Calculations on orthorhombic MoAs [No. 63] (on the lattice of NbAs) with SevenNet-0 (machine-learned potential) yield a bulk modulus of 97 GPa. With PBEsol, we obtain for monoclinic Na5NpO6 [No. 12] a lowest optical phonon at the zone centre (negative if imaginary) of 56.43 cm⁻¹, a mean electronic relative permittivity of 3.412 and a long-wavelength refractive index (mean over directions) of 1.847. Calculations on orthorhombic CdGeAs2 [No. 38] with r2SCAN yield an energy of formation of 0.0 eV/atom. Experimentally, CdGeAs2 (I-42d) has a formation enthalpy of -64.8 kJ/mol. Calculations on monoclinic La2Mo4O15 [No. 14] (-0.5% biaxial strain in the (001) plane) with r2SCAN0+SOC yield a calculated band gap of 5.7 eV.